First-principles data

r²SCAN predicts that an O atom (neighbours Ga at 1.84 Å (which has 3 O), Ga at 1.94 Å (5 O), Zn at 2.12 Å (4 O); 2.99 Å from the defect) at an O vacancy (charge +1; the missing O was bonded to 3 Ga and 1 Zn; nearest metals Ga at 1.7 Å, Ga at 1.9 Å, Ga at 2.3 Å, Zn at 2.4 Å and Ga at 3.1 Å) in amorphous gallium-zinc oxide (1:2 Ga:Zn) (remark: a learned potential made the glass; this form is never the stable one in HSE06) has an atomic s spin population ρ_s in the PAW sphere of 0.003 electrons and a p-electron spin moment of the atom within its PAW sphere of 0.053 electrons. GGA-PBEsol gives an isolated Pt adatom at the B-type step (triangular microfacet) on Ir(111) an energy change for attachment to the step from the lower terrace, relative to the terrace site of -1.033 eV. r²SCAN gives Hf-site Si paired with Hf-site Nb in monoclinic hafnium(IV) oxide in P21/c (energetically preferred configuration in each charge state) (remark: not checked against measurements) a defect relaxation volume for q = 0 of -0.1 Å^3. HSEsol predicts that Al-site Zr paired with Al-site Zn in sapphire (aluminum(III) oxide) (energetically preferred configuration in each charge state) (remark: its two charges lie on unlike sites or axes; not checked against measurements) has a (1+/0) level relative to the valence band maximum of 0.56 eV, a pressure coefficient of ε(+1/0) − E_V of 0 meV/GPa and a shift per unit pressure of the (+1/0) trap depth measured from the conduction band edge, E_C − E_T of 50 meV/GPa. PBEsol on r²SCAN geometries predicts that Sb diffusion by exchange with a vacancy in Ni2Al3 intermetallic in P-3m1 (at an Al lattice site with a paired Al vacancy, rich limits bounded by the pure elements or by spontaneously forming vacancies, no competing compounds included) (remark: the same calculation in r2SCAN missed its lab check; an upper bound; diffusion in real samples may be far faster) has a Ni-rich activation energy for diffusion via equilibrium vacancies of 2.58 eV and an Al-rich activation energy for diffusion via equilibrium vacancies of 3.62 eV. RPBE//rev-vdW-DF2 predicts that the reaction Cu(hfac)(vtms)(g) → SiO2(s) + Cu(s) + 33/4 C(s) + 7/4 CH4(g) + 6 HF(g) (hfac: hexafluoroacetylacetonate, vtms: vinyltrimethylsilane, SiC5H12) (remark: this method missed its lab check, putting depositions too far uphill) has a reaction energy (electronic) of -7.66 eV, a ΔG_rxn (200 °C, each gas at 1 bar) of -11.83 eV, a ΔG_rxn (300 °C, each gas at 1 bar) of -12.64 eV and a ΔG_rxn (400 °C, each gas at 1 bar) of -13.43 eV. r²SCAN+rVV10 predicts that layered hexagonal ZnO alloyed with Co (8.33% of the cation sublattice), flat layers imposed (0 GPa, Zn44Co4O48 quasirandom supercell, single configuration) (remark: not checked against measurements) has a unit-cell parameter a of 3.414 Å and a cell length c of 4.436 Å. r²SCAN with a full core hole predicts that an O atom (neighbours Ga at 1.91 Å (which has 5 O), In at 2.13 Å (5 O), In at 2.16 Å (6 O)) in amorphous In-Ga-Zn oxide (In:Ga:Zn = 1:4:1) (defect-free, quenched sample 4, 1 eV broadening, energy scale calibrated to ZnO's measured peak) (remark: such values missed their lab check; a learned potential made the glass) has a leading-edge position of the O K-edge XAS at σ_abs = 0.25 Mb of 531.32 eV, a centre of gravity of the oxygen K-edge X-ray absorption spectrum over 528–548 eV of 538.76 eV, an energy of the 1st of 2 peaks in the oxygen K-edge X-ray absorption spectrum of 532.8 eV and a position of the 2nd of 2 oxygen K-edge absorption peaks of 539.9 eV. r²SCAN with half a core hole gives an O atom (neighbours In at 2.09 Å (which has 5 O), In at 2.09 Å (5 O), Ga at 2.09 Å (6 O)) in amorphous In-Ga-Zn oxide (In:Ga:Zn = 2:3:1) (defect-free, quenched sample 4, 1 eV broadening, energy scale calibrated to ZnO's measured peak) (remark: such values missed their lab check; a learned potential made the glass) a leading-edge position of the O K-edge XAS at σ_abs = 0.25 Mb of 530.98 eV, a centre of gravity of the oxygen K-edge X-ray absorption spectrum over 528–548 eV of 538.37 eV, an energy of the 1st of 4 peaks in the oxygen K-edge X-ray absorption spectrum of 532.9 eV, a position of the 2nd of 4 oxygen K-edge absorption peaks of 534.9 eV, an O K-edge absorption peak energy (3rd of 4 peaks) of 539.5 eV and an E_peak (O K-edge XAS, peak 4 of 4) of 545.2 eV. DD-r²SCAN predicts that a vacant La site paired with O-site F in rhombohedral lanthanum aluminium oxide in R-3c (energetically preferred configuration in each charge state) (remark: rough, as the host's stress is far from linear; not checked against measurements) has a pressure coefficient of ε(0/-1) − E_V of -4 meV/GPa and a shift per unit pressure of the (0/-1) trap depth measured from the conduction band edge, E_C − E_T of -5 meV/GPa. BEEF-vdW on rev-vdW-DF2 geometries gives an ordered monolayer of the alcohol C10H5F17O (R-OH → RO* + H*, R = 1H,1H,2H,2H-perfluorodecyl, H* on a surface anion) on bare ZnO(10-10) in the wurtzite structure (2.98 × 10¹⁴ molecules/cm², 1 per cell) (remark: not checked against measurements; protons moved, so the layer isn't quite the equation's product) a reaction energy per molecule relative to the uncoated surface and gas-phase molecules (negative = favorable) of -1.96 eV. rev-vdW-DF2//r²SCAN+rVV10 predicts that the reaction Ga(CH3)2* → GaCH3* + CH3* (decomposition of an adsorbed fragment; the group's CH3 moves to a surface Ga atom that is bonded to its site, and its Ga atom bonds to a surface Ga atom that is bonded to its site) at two bonded surface atoms (Ga-CH3 and P-Ga(CH3)2) on GaP(110), otherwise clean (1.25 nm² surface cell) (remark: r2SCAN+rVV10 missed its lab check on barriers) has a reaction barrier of 0.57 eV and a reverse barrier of 0.42 eV. rev-vdW-DF2 predicts that a supported Nb5 cluster on low-cristobalite SiO2(101) covered with OSiMe3 at 2.4 groups/nm² and OH at 2.4 groups/nm² (lowest-lying isomer found, unreacted with the support) (remark: the same calculation in r2SCAN+rVV10 missed its lab check; may include a change of the surface itself; an atom lies within the surface; rests on an intact structure that is metastable against reacting with the surface) has an excess energy per atom relative to the bulk metal of 2.83 eV and an energy cost of dividing into two surface-bound clusters with 3 and 2 atoms of 4.99 eV. r²SCAN-D4//ωB97X-D3(BJ) predicts that gaseous Sc(NH2)(OiPr)2 (name: amidodiisopropoxoscandium) (remark: not checked against measurements) has a vertical IE of 8.25 eV, an adiabatic ionization energy of 7.91 eV, an adiabatic electron affinity EA_ad of 0.36 eV and a first VDE of the corresponding monoanion of 0.51 eV. optB86b-vdW predicts that parallel-stacked bilayer WS2 along the AbA BcB → AbA CaC sliding path (under -1% biaxial strain, stacking listed bottom to top, anions in uppercase) (remark: not checked against measurements; this method probably binds layers somewhat too strongly) has an interlayer BE of 24.96 meV/Å^2, an energy barrier for interlayer sliding of 13.95 meV per unit cell and an energy barrier per unit area for interlayer sliding of 1.637 meV/Å^2. LAK with a full core hole on r²SCAN geometries predicts that an O atom (neighbours Ga at 1.95 Å (which has 4 O), Ga at 1.98 Å (5 O), Ga at 2.01 Å (5 O), Ga at 2.27 Å (5 O); 3.87 Å from the defect) at an O vacancy (charge +2; the missing O was bonded to 1 In and 2 Ga; nearest metals Ga at 2.4 Å, Ga at 2.6 Å, In at 2.6 Å, In at 3.0 Å and Ga at 3.1 Å) in amorphous indium-gallium oxide (1:5 In:Ga) (broadening width 1 eV, energies corrected to reproduce the experimental peak in ZnO) (remark: such values missed their lab check; a learned potential made the glass; includes a lasting rearrangement of the glass) has a leading-edge position of the O K-edge XAS at σ_abs = 0.25 Mb of 532.55 eV, a centre of gravity of the oxygen K-edge X-ray absorption spectrum over 528–548 eV of 538.78 eV, an energy of the 1st of 3 peaks in the oxygen K-edge X-ray absorption spectrum of 534.9 eV, a position of the 2nd of 3 oxygen K-edge absorption peaks of 541.4 eV and an O K-edge absorption peak energy (3rd of 3 peaks) of 546.1 eV. B2GP-PLYP-D3(BJ)//ωB97X-D3(BJ) predicts that the gas-phase dissociation HfCl3(hmds) → HfCl3 + hmds (hmds: bis(trimethylsilyl)amido) (remark: not checked against measurements) has a D_0 of 5.30 eV. rev-vdW-DF2 on r²SCAN+rVV10 geometries gives one H2 molecule in La2Si2O7 in the amorphous state (site of lowest insertion energy in one supercell, nearest atom of the unperturbed glass 2.59 Å from its center, tightest contact H–O 2.36 Å) (remark: not checked against measurements; a learned potential made the glass) an E_sol (vs. free gas, < 0 if bound) of -0.03 eV. HSE06 (partly with r²SCAN force constants) + T-matrix and Boltzmann transport gives Ga-site Bi in wurtzite gallium mononitride (q = +2, n_def = 1 × 10²⁰ cm⁻³, no scattering by free carriers) (remark: the same calculation in r2SCAN missed its lab check on dopants that give free carriers; the defect's scattering is probably a little low; from a small supercell, whose images affect the defect strongly) an average defect scattering rate of 1 THz phonons from the force-constant difference alone of 0.020 ns⁻¹, an average defect scattering rate of 1.5 THz phonons from the force-constant difference alone of 0.11 ns⁻¹, an average defect scattering rate of 2 THz phonons from the force-constant difference alone of 0.41 ns⁻¹, an average defect scattering rate of 3 THz phonons from the force-constant difference alone of 2.8 ns⁻¹, an average defect scattering rate of 4 THz phonons from the force-constant difference alone of 27 ns⁻¹ and an average defect scattering rate of 6 THz phonons from the force-constant difference alone of 37 ns⁻¹. RPBE on r²SCAN geometries gives Si-site La in zirconium disilicide (ZrSi2) in Cmcm (most favorable crystallographically distinct site) (remark: not checked against measurements) a La impurity formation energy, referenced to bulk La and bulk Si of 3.37 eV. rev-vdW-DF2//r²SCAN+rVV10 gives the ligand transfer F* + AlCl2(CH3) → Cl* + AlFCl(CH3), which hands Cl to a top In atom (originally bonded to 6 F) on (01-12) InF3 surface (surface unit cell of 1.17 nm²) (remark: not checked against measurements; the path is probably at a poor site) an energy change of reaction, separated reactants to products after desorption of -0.61 eV, an energy change from the separated reactants to the products as adsorbed, desorption not included of -1.79 eV and an E_des(product) of 1.19 eV. r²SCAN predicts that B diffusing interstitially in dititanium nitride (Ti2N) in P42/mnm (highest TS for [001] diffusion, B coordination: 4 Ti + 4 N) has a net Bader charge of boron of -1.55 e and a Bader atomic volume of boron of 13.3 Å^3. harmonic transition-state theory on RPBE//rev-vdW-DF2 predicts that the splitting of adsorbed SiH4 into adsorbed SiH3 and one hydrogen adatom on Si-terminated Mo3Si(110) with silicon predeposited at an areal density of 17.7 atoms/nm² (1.35 nm² surface supercell) (remark: the saddle has no imaginary mode on a rigid slab; the search may have missed a lower arrangement of the layer; the reactant is unbound in this method, so this means little) has a log₁₀ of the forward rate constant k_f (s⁻¹) at 200 °C of 2.1, a log₁₀ of the forward rate constant k_f (s⁻¹) at 300 °C of 3.6 and a log₁₀ of the forward rate constant k_f (s⁻¹) at 400 °C of 4.6. r²SCAN molecular dynamics predicts that one impact of a neutral 35 eV Ar atom on rearranged form of bare β-Si3N4(0001) (incident along the normal, aimed at a point 0.1 Å from the middle of the widest gap between the top atoms, on a line that passes 0.24 Å from N 1.7 Å below the top and 1.54 Å from Si 1.9 Å below the top, slab at 0 K, depths below the host's highest atom, negative above it) (remark: one trajectory, not a mean) has a ΔE_pot(t = 1 fs) of -0.02 eV, a ΔE_pot(t = 6 fs) of 0.29 eV, a ΔE_pot(t = 11.1 fs) of 2.62 eV, a ΔE_pot(t = 16.6 fs) of 11.15 eV, a ΔE_pot(t = 17.9 fs) of 12.70 eV and a ΔE_pot(t = 25.7 fs) of 15.35 eV.